Relaxed structures from a DFT study of O on Si's site at the 90° Shockley partial in Si (Fd-3m)

They can include metastable forms and reference structures, such as a clean host or a free molecule. Learned potentials proposed many of the starting structures, and made any amorphous part.

The defect in the dipole's cell (OSi575), relaxed in r2SCAN:
576
Lattice="18.8433 -18.9121 -0.0004 21.0148 18.9121 -0.0003 0 0 15.3992" pbc="T T T"
Si 23.084 -12.992 0.048
Si 18.669 -12.203 0.048
Si 25.257 -12.156 0.033
Si 11.918 -9.85 0.049
Si 18.639 -9.843 0.001
Si 14.16 -9.051 0.01
Si 15.191 12.164 0.041
Si 21.008 -16.158 0.12
Si 16.554 -15.352 0.111
Si 16.453 -12.991 0.061
Si 7.454 -6.664 0.086
Si 9.691 -5.796 0.068
Si 9.688 -3.378 0.083
Si 31.784 -2.887 0.131
Si 5.061 -2.756 0.134
Si 35.361 2.746 0.122
Si 8.647 2.895 0.13
Si 30.723 3.382 0.074
Si 4.34 3.566 0.112
Si 30.707 5.798 0.057
Si 32.941 6.662 0.064
Si 26.129 9.06 0.089
Si 28.411 9.85 0.084
Si 21.751 12.18 0.114
Si 17.371 12.993 0.06
Si 23.959 12.983 0.093
Si 17.255 15.343 0.116
Si 23.866 15.344 0.127
Si 37.959 -0.436 0.236
Si 2.479 0.394 0.22
Si 19.449 16.098 0.178
Si 4.737 -0.398 0.279
Si 35.7 0.385 0.279
Si 31.337 -0.608 0.537
Si 9.087 0.616 0.541
Si 29.064 -0.613 1.419
Si 11.358 0.626 1.423
Si 15.738 -0.406 1.68
Si 22.415 -0.384 1.738
Si 17.999 0.376 1.735
Si 24.674 0.419 1.683
Si 26.375 -5.919 1.834
Si 26.435 -3.579 1.794
Si 13.146 -3.478 1.826
Si 19.903 -3.541 1.818
Si 28.651 -2.896 1.779
Si 15.447 -2.749 1.814
Si 22.139 -2.734 1.805
Si 18.272 2.719 1.79
Si 24.962 2.77 1.811
Si 11.774 2.908 1.778
Si 20.508 3.498 1.788
Si 27.266 3.492 1.822
Si 13.989 3.59 1.788
Si 20.609 5.838 1.815
Si 14.046 5.928 1.822
Si 22.834 6.625 1.824
Si 16.25 6.69 1.833
Si 18.457 9.84 1.835
Si 15.29 -9.84 1.938
Si 21.95 -9.843 1.916
Si 28.53 -9.793 1.854
Si 17.524 -9.056 1.921
Si 24.147 -9.036 1.901
Si 30.749 -6.786 1.852
Si 17.561 -6.693 1.875
Si 24.17 -6.691 1.858
Si 13.082 -5.858 1.886
Si 19.795 -5.901 1.862
Si 27.32 5.873 1.885
Si 9.688 6.802 1.851
Si 22.585 8.95 1.94
Si 16.271 9.03 1.876
Si 11.918 9.81 1.852
Si 17.695 -16.148 2.043
Si 19.891 -15.351 2.034
Si 13.087 -13.02 1.992
Si 19.785 -12.995 1.979
Si 15.314 -12.211 1.979
Si 21.984 -12.198 1.966
Si 10.796 -9.026 1.972
Si 10.824 -6.623 1.975
Si 32.93 -5.985 1.966
Si 6.29 -5.907 2.015
Si 32.866 -3.653 2.043
Si 6.232 -3.529 2.045
Si 34.998 -2.767 2.049
Si 8.456 -2.658 2.045
Si 31.957 2.658 2.036
Si 5.439 2.767 2.047
Si 34.18 3.518 2.031
Si 7.568 3.662 2.042
Si 7.509 5.994 1.964
Si 29.581 6.633 1.969
Si 29.584 9.037 1.979
Si 24.899 9.825 2.043
Si 18.48 12.184 1.979
Si 25.068 12.198 2.025
Si 1.406 -0.417 2.138
Si 39.02 0.404 2.139
Si 20.574 15.238 2.111
Si 22.731 16.129 2.064
Si 34.623 -0.42 2.224
Si 5.804 0.419 2.226
Si 20.732 12.82 2.16
Si 8.083 -0.316 2.401
Si 32.342 0.319 2.397
O 21.371 9.189 3.086
Si 12.373 -0.307 3.417
Si 28.048 0.321 3.414
Si 25.752 -0.385 3.581
Si 14.667 0.4 3.581
Si 19.766 8.972 3.561
Si 29.656 -3.744 3.73
Si 16.553 -3.541 3.746
Si 23.206 -3.527 3.734
Si 18.815 -2.752 3.739
Si 25.427 -2.731 3.71
Si 12.025 -2.648 3.743
Si 19.083 -0.401 3.67
Si 21.338 0.409 3.669
Si 14.995 2.743 3.704
Si 28.392 2.664 3.738
Si 21.605 2.762 3.726
Si 17.217 3.524 3.719
Si 23.855 3.579 3.744
Si 10.776 3.761 3.729
Si 17.308 5.878 3.75
Si 19.525 6.645 3.734
Si 25.232 -9.822 3.83
Si 20.854 -9.048 3.836
Si 27.43 -9.046 3.782
Si 14.197 -6.669 3.815
Si 20.888 -6.689 3.791
Si 27.432 -6.725 3.763
Si 29.653 -6.05 3.765
Si 16.453 -5.904 3.796
Si 23.103 -5.884 3.778
Si 23.938 5.955 3.784
Si 10.783 6.066 3.763
Si 13.004 6.741 3.755
Si 26.201 6.696 3.81
Si 13.023 9.06 3.778
Si 15.227 9.831 3.815
Si 16.454 -12.99 3.909
Si 23.083 -12.991 3.897
Si 18.67 -12.203 3.898
Si 25.257 -12.157 3.883
Si 11.919 -9.849 3.894
Si 18.638 -9.842 3.851
Si 14.162 -9.05 3.858
Si 7.473 -6.651 3.926
Si 9.705 -5.787 3.911
Si 9.696 -3.371 3.93
Si 30.724 3.383 3.922
Si 30.709 5.799 3.904
Si 32.942 6.663 3.91
Si 26.203 9.077 3.874
Si 28.459 9.864 3.896
Si 15.191 12.165 3.882
Si 17.369 12.988 3.9
Si 21.007 -16.155 3.965
Si 16.554 -15.351 3.958
Si 31.784 -2.887 3.979
Si 5.069 -2.753 3.986
Si 35.359 2.752 3.971
Si 8.65 2.9 3.978
Si 4.34 3.568 3.96
Si 23.991 12.999 3.975
Si 17.256 15.342 3.963
Si 23.868 15.361 3.986
Si 19.437 16.14 3.987
Si 4.738 -0.395 4.129
Si 37.954 -0.408 4.067
Si 2.481 0.398 4.063
Si 35.694 0.394 4.124
Si 21.894 11.987 4.172
Si 31.338 -0.609 4.386
Si 9.092 0.623 4.386
Si 29.064 -0.613 5.268
Si 11.365 0.633 5.271
Si 15.749 -0.392 5.531
Si 24.674 0.42 5.528
Si 26.435 -3.579 5.643
Si 28.651 -2.895 5.628
Si 22.416 -0.383 5.587
Si 18.012 0.404 5.588
Si 18.295 2.759 5.644
Si 11.783 2.916 5.627
Si 14 3.603 5.637
Si 20.532 3.582 5.648
Si 22.805 6.94 5.621
Si 18.695 9.84 5.6
Si 28.532 -9.795 5.703
Si 30.752 -6.786 5.7
Si 17.561 -6.692 5.726
Si 24.17 -6.691 5.707
Si 13.085 -5.854 5.736
Si 19.795 -5.901 5.712
Si 26.375 -5.919 5.683
Si 13.151 -3.472 5.676
Si 19.903 -3.541 5.668
Si 15.452 -2.739 5.664
Si 22.139 -2.733 5.655
Si 24.963 2.771 5.652
Si 27.266 3.496 5.668
Si 14.069 5.945 5.672
Si 27.322 5.879 5.725
Si 20.641 5.954 5.671
Si 16.281 6.712 5.683
Si 9.69 6.801 5.7
Si 16.43 9.055 5.668
Si 22.829 9.422 5.675
Si 11.919 9.81 5.697
Si 13.087 -13.017 5.841
Si 19.785 -12.994 5.829
Si 15.315 -12.21 5.828
Si 21.983 -12.198 5.816
Si 15.29 -9.839 5.787
Si 21.948 -9.843 5.766
Si 17.524 -9.056 5.771
Si 10.8 -9.024 5.819
Si 24.146 -9.036 5.75
Si 10.827 -6.619 5.824
Si 32.933 -5.985 5.81
Si 7.511 5.994 5.814
Si 29.584 6.635 5.815
Si 29.589 9.04 5.819
Si 25.125 9.914 5.808
Si 18.497 12.19 5.801
Si 17.693 -16.144 5.892
Si 19.891 -15.351 5.882
Si 6.362 -5.854 5.872
Si 32.867 -3.653 5.89
Si 6.262 -3.491 5.897
Si 34.998 -2.763 5.894
Si 8.48 -2.633 5.894
Si 31.957 2.659 5.884
Si 5.44 2.771 5.895
Si 34.179 3.522 5.88
Si 7.569 3.663 5.891
Si 25.166 12.271 5.875
Si 20.679 13.015 5.898
Si 20.554 15.37 5.912
Si 22.743 16.166 5.915
Si 1.414 -0.39 5.989
Si 39.017 0.407 5.986
Si 34.625 -0.415 6.071
Si 5.809 0.424 6.074
Si 32.343 0.321 6.245
Si 8.094 -0.3 6.252
Si 12.378 -0.3 7.266
Si 28.049 0.322 7.262
Si 25.753 -0.385 7.426
Si 14.672 0.41 7.43
Si 19.086 -0.394 7.518
Si 21.34 0.422 7.513
Si 23.846 3.63 7.546
Si 27.43 -9.045 7.628
Si 20.888 -6.69 7.641
Si 27.434 -6.725 7.611
Si 29.655 -6.049 7.612
Si 16.454 -5.902 7.646
Si 23.104 -5.885 7.627
Si 29.657 -3.743 7.578
Si 16.554 -3.538 7.595
Si 23.207 -3.527 7.583
Si 18.816 -2.747 7.587
Si 25.428 -2.731 7.559
Si 12.031 -2.642 7.595
Si 28.392 2.666 7.584
Si 15.004 2.754 7.554
Si 21.608 2.78 7.567
Si 17.226 3.547 7.572
Si 10.779 3.764 7.578
Si 17.337 5.905 7.607
Si 23.924 6.033 7.556
Si 10.789 6.07 7.611
Si 13.01 6.745 7.6
Si 19.549 6.719 7.609
Si 26.206 6.708 7.646
Si 13.062 9.065 7.597
Si 19.607 9.079 7.634
Si 15.283 9.829 7.611
Si 23.085 -12.989 7.747
Si 18.669 -12.203 7.748
Si 25.258 -12.155 7.732
Si 11.92 -9.848 7.743
Si 18.636 -9.842 7.702
Si 25.232 -9.822 7.678
Si 14.162 -9.049 7.708
Si 20.853 -9.049 7.686
Si 14.198 -6.668 7.666
Si 26.243 9.084 7.723
Si 21.799 9.916 7.722
Si 28.488 9.872 7.748
Si 15.197 12.161 7.722
Si 17.371 12.986 7.729
Si 21.008 -16.146 7.818
Si 16.553 -15.349 7.809
Si 16.453 -12.989 7.76
Si 7.494 -6.643 7.787
Si 9.72 -5.781 7.769
Si 9.703 -3.364 7.782
Si 31.784 -2.886 7.827
Si 5.078 -2.735 7.836
Si 35.356 2.758 7.821
Si 8.652 2.905 7.83
Si 30.724 3.384 7.771
Si 4.342 3.571 7.81
Si 30.709 5.801 7.751
Si 32.942 6.665 7.76
Si 21.754 12.261 7.841
Si 23.981 13.019 7.794
Si 17.257 15.343 7.803
Si 23.882 15.375 7.832
Si 19.426 16.165 7.838
Si 37.947 -0.391 7.92
Si 2.486 0.411 7.919
Si 4.744 -0.382 7.98
Si 35.689 0.403 7.974
Si 31.339 -0.607 8.234
Si 9.094 0.628 8.241
Si 29.065 -0.611 9.116
Si 11.365 0.632 9.121
Si 15.746 -0.394 9.38
Si 22.416 -0.376 9.431
Si 18.008 0.398 9.437
Si 24.67 0.44 9.36
Si 28.545 -9.792 9.54
Si 30.753 -6.786 9.546
Si 26.378 -5.92 9.532
Si 26.438 -3.58 9.49
Si 13.152 -3.473 9.528
Si 19.903 -3.539 9.516
Si 28.654 -2.895 9.478
Si 15.452 -2.741 9.514
Si 22.139 -2.729 9.5
Si 18.288 2.748 9.493
Si 24.954 2.8 9.473
Si 11.78 2.914 9.477
Si 27.264 3.5 9.511
Si 13.995 3.6 9.487
Si 20.523 3.559 9.499
Si 14.06 5.938 9.522
Si 20.631 5.919 9.532
Si 16.266 6.708 9.536
Si 22.858 6.727 9.544
Si 9.692 6.803 9.547
Si 11.938 9.81 9.523
Si 15.285 -9.84 9.641
Si 21.95 -9.843 9.615
Si 17.52 -9.056 9.623
Si 24.148 -9.036 9.599
Si 17.56 -6.692 9.576
Si 24.172 -6.692 9.556
Si 13.089 -5.854 9.589
Si 19.794 -5.9 9.561
Si 27.321 5.88 9.569
Si 16.298 9.052 9.57
Si 22.909 9.084 9.622
Si 18.49 9.862 9.563
Si 17.693 -16.142 9.744
Si 19.891 -15.348 9.735
Si 13.084 -13.015 9.693
Si 19.785 -12.992 9.68
Si 15.314 -12.211 9.68
Si 21.984 -12.198 9.666
Si 10.808 -9.023 9.673
Si 10.833 -6.618 9.68
Si 32.934 -5.986 9.653
Si 6.326 -5.877 9.713
Si 32.867 -3.654 9.737
Si 6.251 -3.506 9.746
Si 34.996 -2.764 9.738
Si 8.472 -2.643 9.744
Si 31.955 2.66 9.735
Si 5.441 2.774 9.747
Si 34.176 3.524 9.731
Si 7.57 3.667 9.742
Si 7.512 5.998 9.663
Si 29.584 6.636 9.662
Si 29.601 9.04 9.675
Si 25.134 9.865 9.66
Si 18.449 12.213 9.667
Si 25.113 12.234 9.708
Si 1.413 -0.392 9.837
Si 39.017 0.411 9.84
Si 20.636 13.033 9.753
Si 20.535 15.38 9.768
Si 22.736 16.162 9.761
Si 34.624 -0.415 9.92
Si 5.81 0.429 9.928
Si 8.09 -0.305 10.1
Si 32.342 0.322 10.095
Si 12.374 -0.304 11.116
Si 28.049 0.324 11.11
Si 25.751 -0.375 11.263
Si 14.668 0.405 11.28
Si 29.66 -3.744 11.428
Si 16.553 -3.541 11.445
Si 23.207 -3.527 11.427
Si 18.815 -2.752 11.437
Si 25.426 -2.724 11.4
Si 12.026 -2.646 11.445
Si 19.083 -0.401 11.367
Si 21.339 0.41 11.364
Si 14.998 2.749 11.404
Si 28.389 2.668 11.432
Si 21.607 2.762 11.42
Si 17.22 3.538 11.422
Si 23.866 3.557 11.426
Si 10.774 3.759 11.428
Si 25.238 -9.82 11.525
Si 20.854 -9.049 11.535
Si 27.439 -9.045 11.471
Si 14.197 -6.669 11.519
Si 20.889 -6.69 11.489
Si 27.437 -6.723 11.461
Si 29.66 -6.05 11.463
Si 16.453 -5.904 11.497
Si 23.105 -5.885 11.474
Si 17.323 5.895 11.457
Si 23.965 5.918 11.462
Si 10.782 6.064 11.461
Si 13.001 6.741 11.451
Si 19.536 6.7 11.462
Si 26.218 6.684 11.507
Si 13.004 9.062 11.465
Si 19.57 9.058 11.485
Si 15.197 9.836 11.498
Si 21.779 9.86 11.543
Si 16.453 -12.993 11.612
Si 23.085 -12.989 11.597
Si 18.669 -12.204 11.599
Si 25.258 -12.154 11.582
Si 11.908 -9.849 11.605
Si 18.637 -9.843 11.551
Si 14.155 -9.05 11.564
Si 7.474 -6.652 11.631
Si 9.705 -5.787 11.616
Si 9.697 -3.37 11.632
Si 30.721 3.385 11.621
Si 30.705 5.802 11.604
Si 32.939 6.664 11.613
Si 26.251 9.063 11.579
Si 28.487 9.861 11.605
Si 15.174 12.169 11.582
Si 17.345 13.003 11.596
Si 23.971 13.004 11.639
Si 21.008 -16.15 11.669
Si 16.554 -15.355 11.663
Si 31.788 -2.888 11.678
Si 5.069 -2.745 11.683
Si 35.355 2.756 11.67
Si 8.648 2.899 11.679
Si 4.341 3.571 11.662
Si 21.756 12.217 11.654
Si 17.245 15.355 11.659
Si 23.872 15.363 11.676
Si 19.418 16.168 11.698
Si 4.741 -0.389 11.828
Si 37.945 -0.39 11.774
Si 2.483 0.405 11.769
Si 35.686 0.4 11.825
Si 31.339 -0.609 12.084
Si 9.089 0.621 12.09
Si 29.064 -0.611 12.966
Si 11.359 0.627 12.972
Si 15.741 -0.4 13.23
Si 24.679 0.406 13.221
Si 26.434 -3.572 13.338
Si 28.653 -2.895 13.326
Si 22.14 -2.739 13.349
Si 22.418 -0.392 13.279
Si 18.004 0.389 13.286
Si 18.282 2.738 13.342
Si 24.971 2.749 13.344
Si 11.775 2.909 13.327
Si 20.517 3.542 13.349
Si 13.989 3.594 13.337
Si 28.526 -9.794 13.4
Si 24.152 -9.035 13.447
Si 30.75 -6.785 13.404
Si 17.561 -6.694 13.425
Si 24.171 -6.69 13.405
Si 13.079 -5.858 13.439
Si 19.795 -5.903 13.41
Si 26.376 -5.914 13.379
Si 13.146 -3.477 13.378
Si 19.903 -3.544 13.365
Si 15.448 -2.745 13.364
Si 27.267 3.491 13.37
Si 14.049 5.932 13.372
Si 20.622 5.901 13.382
Si 27.324 5.874 13.434
Si 16.254 6.699 13.386
Si 22.853 6.692 13.392
Si 9.687 6.801 13.398
Si 16.267 9.042 13.417
Si 22.892 9.05 13.449
Si 11.909 9.811 13.394
Si 18.454 9.851 13.398
Si 13.084 -13.02 13.544
Si 19.785 -12.997 13.53
Si 15.313 -12.212 13.529
Si 21.984 -12.199 13.516
Si 15.289 -9.841 13.489
Si 21.952 -9.843 13.464
Si 17.523 -9.057 13.471
Si 10.782 -9.028 13.537
Si 10.818 -6.623 13.53
Si 32.933 -5.983 13.52
Si 7.509 5.994 13.513
Si 29.582 6.632 13.52
Si 25.112 9.846 13.508
Si 18.443 12.204 13.513
Si 17.693 -16.154 13.599
Si 19.89 -15.355 13.586
Si 6.311 -5.889 13.562
Si 32.868 -3.651 13.594
Si 6.242 -3.516 13.595
Si 34.998 -2.762 13.599
Si 8.463 -2.651 13.594
Si 31.954 2.659 13.585
Si 5.439 2.769 13.597
Si 34.178 3.518 13.584
Si 7.568 3.662 13.592
Si 29.563 9.036 13.551
Si 25.099 12.217 13.557
Si 20.64 12.995 13.59
Si 20.536 15.349 13.613
Si 22.732 16.146 13.61
Si 1.412 -0.405 13.686
Si 39.015 0.393 13.699
Si 34.624 -0.415 13.775
Si 5.805 0.421 13.778
Si 8.085 -0.312 13.95
Si 32.341 0.321 13.947
Si 12.368 -0.309 14.966
Si 28.048 0.32 14.963
Si 25.752 -0.385 15.13
Si 14.663 0.399 15.13
Si 19.081 -0.409 15.215
Si 21.339 0.392 15.209
Si 27.429 -9.044 15.33
Si 20.889 -6.689 15.34
Si 27.431 -6.722 15.311
Si 29.652 -6.049 15.315
Si 16.452 -5.906 15.345
Si 23.104 -5.884 15.326
Si 29.656 -3.743 15.279
Si 16.552 -3.544 15.294
Si 23.206 -3.527 15.282
Si 18.814 -2.758 15.286
Si 12.019 -2.652 15.295
Si 25.428 -2.731 15.26
Si 14.991 2.742 15.253
Si 21.607 2.737 15.262
Si 28.392 2.662 15.288
Si 17.213 3.528 15.27
Si 23.865 3.533 15.273
Si 10.773 3.757 15.278
Si 17.315 5.884 15.303
Si 23.964 5.889 15.301
Si 10.777 6.063 15.311
Si 12.996 6.739 15.302
Si 19.527 6.683 15.308
Si 19.532 9.046 15.301
Si 13.003 9.059 15.321
Si 21.741 9.832 15.346
Si 25.232 -9.822 15.379
Si 20.856 -9.048 15.384
Si 14.196 -6.67 15.365
Si 26.2 6.681 15.365
Si 15.2 9.831 15.357
